Computed values

We ran PET-MAD-S 1.6 (machine-learned potential) on the (11-20) surface of InGa3As2Sb2 (P3m1) (6.4 Å film) and found that its surface energy is 0.46 J/m2. When the neutral N interstitial (N_i) in fcc Pd (pure-element reservoirs, 27-atom supercell) is calculated with PW91 (remark: doubtful: it includes the strain energy of another functional's geometry), the formation energy is 1.55 eV. When Fe3MnN (R-3m) is calculated with GGA-PBEsol (remark: doubtful), the net magnetic moment is 1.88 μB/atom. When Al2Sc2SiO8 (Cm) is calculated with GGA-PBE, the formation energy is -3.00 eV/atom.